Computed values

crystal, symmetry, case, theory, result, measured
CaScCu2Ge2, P-3m1, -, r2SCAN, density 5.434 g/cm³; mean distance to the nearest neighbour 2.617 Å; lattice constant a 4.210 Å; lattice constant c 7.114 Å; mean distance from the Ge site to its 10 nearest neighbours 2.832 Å, -
As2S3, C2/m, -, r2SCAN+D3(BJ), density 3.779 g/cm³; mean distance to the nearest neighbour 2.313 Å; lattice constant a 13.34 Å; lattice constant b 3.551 Å; lattice constant c 9.170 Å; β of the conventional cell 95.62 °, "As2S3 (auripigment (orpiment), P21/c): density 3.49 g/cm³"
AsTeF, P63mc, -, r2SCAN, density 5.495 g/cm³; mean distance to the nearest neighbour 2.528 Å; lattice constant a 3.805 Å; lattice constant c 10.68 Å; mean distance from the As site to its 3 nearest neighbours 2.431 Å, -
AgPt4Sr, F-43m, -, r2SCAN, density 14.59 g/cm³; mean distance to the nearest neighbour 2.848 Å; lattice constant a 7.630 Å; mean distance from the Sr site to its 16 nearest neighbours 3.199 Å, -
NbKTe2, P63/mmc, -, r2SCAN, density 5.668 g/cm³; mean distance to the nearest neighbour 2.987 Å; lattice constant a 3.871 Å; lattice constant c 17.49 Å; mean distance from the Te site to its 3 nearest neighbours 2.832 Å, -
SnAgLa, F-43m, -, r2SCAN, density 7.150 g/cm³; mean distance to the nearest neighbour 3.021 Å; lattice constant a 6.976 Å; mean distance from the Ag site to its 8 nearest neighbours 3.021 Å, -
zincblende SnGe, -, +4.5% (001) biaxial strain, PBEsol, density 5.317 g/cm³; mean distance to the nearest neighbour 2.692 Å; shortest distance from Ge to its first shell of neighbours 2.692 Å; longest distance from Ge to its first shell of neighbours 2.692 Å; strain normal to the (001) plane -4.327 %, -
CaBO3, P1, -, r2SCAN, density 2.760 g/cm³; mean distance to the nearest neighbour 1.563 Å; lattice constant a 3.528 Å; lattice constant b 4.956 Å; lattice constant c 7.281 Å; mean distance from the Ca site to its first shell of neighbours 2.445 Å, -
Ti3N4, R-3m, -, r2SCAN, density 4.761 g/cm³; mean distance to the nearest neighbour 1.996 Å; lattice constant a 3.162 Å; lattice constant c 24.13 Å; mean distance from the Ti site to its first shell of neighbours 2.039 Å, -
Na2KAs, Pmmn, -, HSE06, density 2.216 g/cm³; mean distance to the nearest neighbour 3.134 Å; lattice constant a 5.055 Å; lattice constant b 6.580 Å; lattice constant c 7.210 Å; mean distance from As to its 6 nearest neighbours 3.021 Å, -
Al5Ga2P7, R3m, -, r2SCAN, density 2.845 g/cm³; mean distance to the nearest neighbour 2.368 Å; lattice constant a 3.869 Å; lattice constant c 66.33 Å; mean distance from the P site to its 4 nearest neighbours 2.369 Å, -
AlPd2, C2/m, -, r2SCAN, density 9.054 g/cm³; mean distance to the nearest neighbour 2.502 Å; lattice constant a 9.860 Å; lattice constant b 2.885 Å; lattice constant c 7.043 Å; β of the conventional cell 118.6 °, AlPd2 (Pnma): density 9.339 g/cm³ (X-ray)
GaAuSSe, P63mc, -, r2SCAN+D3(BJ), density 6.912 g/cm³; mean distance to the nearest neighbour 2.422 Å; lattice constant a 3.675 Å; lattice constant c 15.52 Å; mean distance from the Au site to its 4 nearest neighbours 2.495 Å, -
WTiN, P2/m, -, r2SCAN, density 11.27 g/cm³; mean distance to the nearest neighbour 2.083 Å; lattice constant a 5.137 Å; lattice constant b 2.834 Å; lattice constant c 5.299 Å; β of the conventional cell 110.1 °, -
PbZn3Te4, P-43m, -, HSE06, density 5.674 g/cm³; mean distance to the nearest neighbour 2.755 Å; lattice constant a 6.443 Å; mean distance from the Te site to its 3 nearest neighbours 2.712 Å, -
CdN6, C2, -, r2SCAN, density 3.255 g/cm³; mean distance to the nearest neighbour 1.315 Å; lattice constant a 13.94 Å; lattice constant c 5.434 Å; β of the conventional cell 102.6 °; mean distance from Cd to its 4 nearest neighbours 2.279 Å, CdN6 (Pbca): density 3.24 g/cm³
Pd3Ir3Ge2Si, P-6, -, r2SCAN, density 13.32 g/cm³; mean distance to the nearest neighbour 2.456 Å; lattice constant a 6.351 Å; lattice constant c 3.816 Å; mean distance from the Ir site to its 12 nearest neighbours 2.763 Å, -
B4PAs2Sb, Pmm2, -, r2SCAN, density 5.068 g/cm³; mean distance to the nearest neighbour 2.037 Å; lattice constant a 3.420 Å; lattice constant b 6.856 Å; lattice constant c 4.833 Å; mean distance from the B site to its 4 nearest neighbours 2.099 Å, -
Ga2ZnCuBa, I-4m2, -, r2SCAN, density 6.340 g/cm³; mean distance to the nearest neighbour 2.743 Å; lattice constant a 4.500 Å; lattice constant c 10.49 Å; mean distance from the Cu site to its 4 nearest neighbours 2.565 Å, -
SnZnSb2, Cm, -, r2SCAN, density 5.635 g/cm³; mean distance to the nearest neighbour 2.700 Å; mean distance from Sb to its 4 nearest neighbours 2.755 Å, "SnZnSb2 (sphalerite, F-43m): density 5.67 g/cm³"
CaSrSe4, P2/c, -, HSE06, density 4.267 g/cm³; mean distance to the nearest neighbour 2.633 Å; lattice constant a 9.073 Å; lattice constant b 4.690 Å; lattice constant c 9.061 Å; β of the conventional cell 116.4 °, -
La2S3, P-3m1, -, r2SCAN, density 4.613 g/cm³; mean distance to the nearest neighbour 2.882 Å; lattice constant a 4.652 Å; lattice constant c 7.183 Å; mean distance from the La site to its 7 nearest neighbours 2.988 Å, La2S3 (phase not stated): density 5000 kg/m³
ZnInGaTe2S2, P1, -, HSE06, density 4.909 g/cm³; mean distance to the nearest neighbour 2.436 Å; lattice constant a 5.588 Å; lattice constant b 5.824 Å; lattice constant c 7.021 Å; mean distance from Te to its 3 nearest neighbours 2.696 Å, -
PbAgAsO4, P-1, -, r2SCAN, density 6.999 g/cm³; mean distance to the nearest neighbour 1.859 Å; lattice constant a 4.849 Å; lattice constant b 5.842 Å; lattice constant c 7.993 Å; mean distance from the Ag site to its 2 nearest neighbours 2.180 Å, -